First-principles data

According to DFT (PBEsol), orthorhombic AlGaNSb [Pmm2] has a cell volume per atom of 18.4 Å^3/atom.

According to DFT (PBE), rhombohedral ordered Hf₀.₅Zr₀.₅S₂ [R3̄m] has an E_f of -1.38 eV atom⁻¹.

According to MACE-MPA-0 (machine-learned potential), tetragonal CoW₄P [P4/mcc] has an elastic modulus C44 of 119.0 GPa, a Poisson's ratio (Hill) of 0.328, a longitudinal sound velocity vl (polycrystalline) of 5.011 km/s, a polycrystalline transverse sound velocity of 2.533 km/s and a ΘD (elastic) of 353.1 K.

At the Stillinger-Weber (force field) level, Cd3ZnS2Se2 [Pm] (-1.5% uniaxial strain along [010]) shows a cell volume per atom of 24.7 Å^3/atom.

According to DFT (PBEsol), Mg2CdZn3O6 [Pmmm] (+1.6% biaxial strain in the (001) plane) has a theoretical band gap of 0.73 eV.

According to PBE+D3(BJ), a sheet of SrBrI has a mh* (harmonic average over directions) of 0.886 m_e.

At the HSE06 hybrid DFT level, trigonal SnWS₃Se [P3m1] (remark: doubtful: the step to a band edge, which was taken from another method's bands, may not hold here) shows a theoretical band gap of 0.34 eV.

According to rSCAN, tetragonal Cu₃Te₂ [P4mm] (remark: doubtful: it includes the strain energy of another functional's geometry) has an E_f of -0.05 eV atom⁻¹.